Computed values

## CsBeAuS2 in No. 67
r2SCAN+rVV10 results
hull distance: 10 meV atom⁻¹
energy of cohesion: 3.94 eV per atom
mass density: 5.66 g/cm^3
formation energy E_f calculated with spin–orbit coupling (SOC): -1.013 eV per atom